Calculated properties

Q: What does r²SCAN+rVV10 give for MnCd$_{4}$Te$_{5}$ (I-4m2, no. 119)?
A: The largest atom-resolved magnetic moment is 4.35 Bohr magnetons, the magnetization is 0.00 T and the E(lowest non-FM order) − E(FM) is -52 meV per magnetic atom.

Task: estimate the r²SCAN+rVV10 result for InBi$_{2}$Se$_{4}$I (C2/m, no. 12).
Answer: mean atomic volume 29 Å3/atom

Task: estimate the r²SCAN result for AlScCO (R-3m, no. 166).
Answer: bulk modulus B$_{0}$ 185 GPa

Q: What does HSEsol give for cubic boron arsenide (F-43m, no. 216)?
A: The formation energy per atom is -0.1 eV/atom.

Q: What does r²SCAN+rVV10 give for ordered In$_{0.5}$Al$_{0.5}$Sb (P-4m2, no. 115)?
A: The elastic shear modulus is 27 GPa and the E-modulus is 68 GPa.

Task: estimate the vdW-DF-cx result for GeSb$_{4}$Se$_{7}$ (P-3m1, no. 164).
Answer: mean atomic volume 26 Å3/atom

Task: estimate the r²SCAN+rVV10 result for orthorhombic silicon disulfide (Ibam, no. 72).
Answer: calculated energy gap 3.1 eV

Task: estimate the r²SCAN result for Mn$_{2}$WB$_{4}$ (Immm, no. 71).
Answer: mass density 9.37 g cm⁻³, formation energy with respect to competing phases 37 meV per atom, cohesive energy 5.99 eV/atom and electronic DOS g(E$_{F}$) 0.30 per eV per atom

Q: What does r²SCAN+rVV10 give for Th$_{4}$SiAs$_{3}$ (P2/c, no. 13)?
A: The total magnetic moment per atom is 0.0 μB per atom.

Q: What does r²SCAN give for FeGdSi (P4/nmm, no. 129)?
A: The mass density is 7.23 g cm⁻³, the formation energy with respect to competing phases is 44 meV per atom, the cohesive energy is 4.97 eV/atom and the electronic DOS g(E$_{F}$) is 0.49 per eV per atom.

Task: estimate the r²SCAN result for Co$_{3}$Mn$_{2}$Si (P6$_{3}$/mmc, no. 194).
Answer: formation energy per atom -0.3 eV/atom

Q: What does r²SCAN give for Ti$_{3}$CO (C2/c, no. 15)?
A: The elastic shear modulus is 101 GPa and the E-modulus is 257 GPa.

Task: estimate the spin-polarised G₀W₀@HSE06 result for inverse spinel nickel ferrite (Imma, no. 74).
Answer: energy of the lowest unoccupied d state relative to the CBM (G0W0 on HSE06) 0.00 eV

Q: What does r²SCAN give for Nb$_{2}$TaB$_{6}$ (P6/mmm, no. 191)?
A: The calculated energy gap is 0.0 eV.

Task: estimate the the RPA on formation and cohesion (on r²SCAN's orbitals) result for GaCa$_{2}$GeN (P2$_{1}$/m, no. 11).
Answer: cohesive energy in the random-phase approximation 3.66 eV/atom and ΔE$_{f}$^RPA -0.76 eV/atom

Q: What does r²SCAN give for TaTm$_{5}$N$_{6}$ (C2/m, no. 12)?
A: The formation energy per atom is -2.0 eV/atom.

Q: What does HSE06 give for BeLi$_{2}$Cl$_{4}$ (Pnma, no. 62)?
A: The calculated direct band gap is 7.82 eV.

Q: What does r²SCANh give for SrZn2N2 (P-3m1)?
A: The formation energy per atom is -0.4 eV/atom.

Q: What does r²SCAN give for Pt2SnSb3 (P21)?
A: The total magnetic moment per atom is 0.0 μB per atom.

Task: estimate the PBEsol result for AlFe$_{3}$Mn$_{2}$ (P2/m, no. 10).
Answer: mass density 7.97 g cm⁻³ and formation energy with respect to competing phases 87 meV per atom

In the lab, SnS (Pnma) shows a formation enthalpy of -100 kJ/mol (298 K).
Task: estimate the rev-vdW-DF2 result for herzenbergite (tin monosulfide).
Answer: formation energy per atom -0.5 eV/atom

Q: What does r²SCAN give for a (110)-oriented Ti$_{3}$GeO$_{8}$ surface (C222, no. 21)?
A: The surface energy per unit area is 1.0 J/m2.

Q: What does r²SCAN give for RuCaO$_{4}$ (Pbcn, no. 60)?
A: The total magnetic moment per atom is 0.0 μB per atom.

Q: What does r²SCAN give for Mn2Pt5Ga (Pbam)?
A: The mass density is 16.14 g cm⁻³, the formation energy with respect to competing phases is -27 meV per atom, the cohesive energy is 5.37 eV/atom and the electronic DOS g(E$_{F}$) is 0.36 per eV per atom.